Calculations on BeMg2SeTe2 (space group Imm2) (under biaxial strain of +1.2% in the (010) plane) with PET-OMat-S (machine-learned potential) yield an energy relative to the unstrained structure of 1.935 meV atom⁻¹ and an average in-plane stress (tensile positive) of 0.901 GPa.
Calculations on TiNiGe half-Heusler (under uniaxial strain of +0.8% in the [111] direction) with SevenNet-l3i5 (machine-learned potential) yield an energy relative to the unstrained structure of 0.412 meV atom⁻¹ and a uniaxial stress (tension positive) of 1.116 GPa.
Calculations on Zr2N2O (space group C2/m) (under biaxial strain of +1% in the (100) plane) with MACE-MPA-0 (machine-learned potential) yield an energy relative to the unstrained structure of 2.450 meV atom⁻¹ and an average in-plane stress (tensile positive) of 3.046 GPa.
Calculations on NaBaTiBiO6 (space group F-43m) (under biaxial strain of +0.5% in the (001) plane) with SevenNet-0+D3(BJ) (machine-learned potential) yield an energy relative to the unstrained structure of 0.596 meV atom⁻¹ and an average in-plane stress (tensile positive) of 1.381 GPa.
With PET-OMat-S (machine-learned potential), we obtain for the Hf-Ni-Zn-Ga compound Hf2Ni4ZnGa (space group P-3m1) (ε = +1.6% along [1-100], all other strain components zero) an energy relative to the unstrained structure of 2.719 meV atom⁻¹ and a uniaxial stress (tension positive) of 3.708 GPa.
Calculations on the Ti-Fe-Al compound TiFe3Al2 (space group P4/mmm) (under biaxial strain of -3.6% in the (001) plane) with EAM (force field) (remark: doubtful: it relaxed to a cell whose proportions differ from the given one's by over 8%) yield an energy relative to the unstrained structure of -13.44 meV atom⁻¹ and an average in-plane stress (tensile positive) of 4.924 GPa.
Calculations on Mg2Hg2SSe3 (space group R3m) (under uniaxial strain of -0.75% in the [1-100] direction) with DFT-PBEsol yield an energy relative to the unstrained structure of 0.196 meV atom⁻¹ and a uniaxial stress (tension positive) of -0.298 GPa.
Calculations on Hf4ZrSnN8 (hafnium zirconium tin nitride) (space group Amm2) (under uniaxial strain of -1.2% in the [010] direction) with SevenNet-l3i5 (machine-learned potential) yield an energy relative to the unstrained structure of 2.429 meV atom⁻¹ and a uniaxial stress (tension positive) of -5.359 GPa.
Calculations on Ga3AlP2As2 (space group Fmm2) (under biaxial strain of +1% in the (100) plane) with DFT-PBEsol yield an energy relative to the unstrained structure of 1.949 meV atom⁻¹ and an average in-plane stress (tensile positive) of 1.630 GPa.
Calculations on RbBrCl2 (space group R-3m) (+2% biaxial strain in the (0001) plane) with DFT-PBEsol yield an energy relative to the unstrained structure of 1.006 meV atom⁻¹ and an average in-plane stress (tensile positive) of 0.547 GPa.
With rigid-ion Morse (force field), we obtain for SnGe3O8 (space group C2/m) (ε = +2% along [100], all other strain components zero) an energy relative to the unstrained structure of 4.776 meV atom⁻¹ and a uniaxial stress (tension positive) of 7.480 GPa.
Calculations on Ge7Si (space group P-4m2) (under uniaxial strain of +1% in the [100] direction) with GFN1-xTB (tight binding) yield an energy relative to the unstrained structure of 0.637 meV atom⁻¹ and a uniaxial stress (tension positive) of 0.835 GPa.
With PET-MAD-S 1.6+D3(BJ) (machine-learned potential), we obtain for W2S3Se (space group R3m) (biaxially strained by -3.6% in the (0001) plane, cell otherwise fixed) an energy relative to the unstrained structure of 46.60 meV atom⁻¹ and an average in-plane stress (tensile positive) of -11.70 GPa.
With DFT-r2SCAN, we obtain for Pb2Zr3O8 (lead zirconium oxide) (space group C2/m) (biaxially strained by +1.5% in the (010) plane, cell otherwise fixed) an energy relative to the unstrained structure of 2.982 meV atom⁻¹ and an average in-plane stress (tensile positive) of 2.217 GPa.
Calculations on BaSrAl4S8 (barium strontium aluminum sulfide) (space group C222) (under biaxial strain of +2% in the (100) plane) with DFT-PBEsol yield an energy relative to the unstrained structure of 4.376 meV atom⁻¹ and an average in-plane stress (tensile positive) of 1.378 GPa.
Calculations on wurtzite InAs (space group P63mc) (-0.8% biaxial strain in the (10-10) plane) with MACE-MPA-0 (machine-learned potential) yield an energy relative to the unstrained structure of 1.075 meV atom⁻¹ and an average in-plane stress (tensile positive) of -0.726 GPa.
With DFT-r2SCAN, we obtain for Zn4Cu3 (space group I4/mmm) (-3% uniaxial strain along [110]) (remark: doubtful) an energy relative to the unstrained structure of 3.897 meV atom⁻¹.
With MACE-MPA-0 (machine-learned potential), we obtain for B19 VPt (under uniaxial strain of +3.6% in the [100] direction) an energy relative to the unstrained structure of 16.69 meV atom⁻¹ and a uniaxial stress (tension positive) of 10.14 GPa.
With PET-OMAD-S (machine-learned potential), we obtain for cuprite Cu2O (+2.25% [110]/[001] shear strain) an energy relative to the unstrained structure of 0.161 meV atom⁻¹ and a tangential stress of -0.004 GPa.
With PET-OMat-S (machine-learned potential), we obtain for MoCo3Si4 (space group R3) (+1% biaxial strain in the (0001) plane, other dimensions held) an energy relative to the unstrained structure of 2.985 meV atom⁻¹ and an average in-plane stress (tensile positive) of 3.862 GPa.
Calculations on Zn3SnHg2S6 (zinc tin mercury sulfide) (space group P1) (under uniaxial strain of -1.2% in the [100] direction) with PET-OMAD-S (machine-learned potential) yield an energy relative to the unstrained structure of 0.484 meV atom⁻¹ and a uniaxial stress (tension positive) of -0.531 GPa.
Calculations on HfCoSi (hafnium cobalt silicide) (space group Pnma) (under biaxial strain of -2.4% in the (001) plane) with PET-OMat-S (machine-learned potential) yield an energy relative to the unstrained structure of 14.75 meV atom⁻¹ and an average in-plane stress (tensile positive) of -6.932 GPa.
Calculations on LaAgSeSO8 (space group P3m1) (-1.2% biaxial strain in the (0001) plane) with DFT-r2SCAN yield an energy relative to the unstrained structure of 1.699 meV atom⁻¹ and an average in-plane stress (tensile positive) of -1.249 GPa.
Calculations on TaVSi2As2 (space group P4mm) (biaxially strained by +3.6% in the (110) plane, cell otherwise fixed) with PET-OMAD-S (machine-learned potential) yield an energy relative to the unstrained structure of 43.85 meV atom⁻¹ and an average in-plane stress (tensile positive) of 11.92 GPa.
With BEEF-vdW, we obtain for Mg2Ga2S5 (magnesium gallium sulfide) (space group P-3m1) (under biaxial strain of +1% in the (0001) plane) an energy relative to the unstrained structure of 1.587 meV atom⁻¹ and an average in-plane stress (tensile positive) of 1.314 GPa.
Calculations on C4Br4S3 (space group P-1) (biaxially strained by +1.5% in the (010) plane, cell otherwise fixed) with r2SCAN+D3(BJ)-ATM yield an energy relative to the unstrained structure of 0.695 meV atom⁻¹ and an average in-plane stress (tensile positive) of 0.278 GPa.
With PET-MAD-S 1.6 (machine-learned potential), we obtain for ε1-Cu3Ge (space group Pmmn) (biaxially strained by +2% in the (001) plane, cell otherwise fixed) an energy relative to the unstrained structure of 7.916 meV atom⁻¹ and an average in-plane stress (tensile positive) of 4.902 GPa.
Calculations on Mg3HgZn4Se8 (space group P3m1) (-3% biaxial strain in the (0001) plane) with PET-MAD-S 1.6 (machine-learned potential) yield an energy relative to the unstrained structure of 14.45 meV atom⁻¹ and an average in-plane stress (tensile positive) of -3.206 GPa.
With PET-MAD-S 1.6 (machine-learned potential), we obtain for Y2RePt3Si4 (yttrium rhenium platinum silicide) (space group P-4m2) (under biaxial strain of +3% in the (001) plane) an energy relative to the unstrained structure of 15.18 meV atom⁻¹ and an average in-plane stress (tensile positive) of 4.923 GPa.
With rev-vdW-DF2, we obtain for montroydite (HgO) (space group Pnma) (-2.4% biaxial strain in the (010) plane, other dimensions held) an energy relative to the unstrained structure of 9.788 meV atom⁻¹ and an average in-plane stress (tensile positive) of -3.929 GPa.
With DFT-r2SCAN, we obtain for CaTi2O4-type MgAl2O4 (under biaxial strain of +1.2% in the (001) plane) an energy relative to the unstrained structure of 3.410 meV atom⁻¹ and an average in-plane stress (tensile positive) of 5.612 GPa.
Calculations on PtAg3Cu4 (space group Pmm2) (-0.75% biaxial strain in the (010) plane) with SevenNet-0 (machine-learned potential) yield an energy relative to the unstrained structure of 0.583 meV atom⁻¹ and an average in-plane stress (tensile positive) of -0.863 GPa.